DFT results

formula, space group, system, functional, remark, result
W2CoPt (100) surface, I4/mmm, 7.5 Å slab, EV93, -, density of states within about 0.2 eV of the Fermi level 0.911 states/eV per atom
Mg12RhIn3, P4/mmm, -, r2SCAN meta-GGA, -, lattice constant a 4.363 Å; lattice constant c 17.61 Å
kotulskite (PdTe), P63/mmc, "(11-20) facet, 10.4 Å slab", HSE06 hybrid DFT, doubtful: it includes the strain energy of another functional's geometry, surface energy 0.48 J/m2
Rh3Cu3Ni2, Amm2, -, DFT (PBEsol), doubtful, density of states within about 0.4 eV of the Fermi level 1.472 states/eV per atom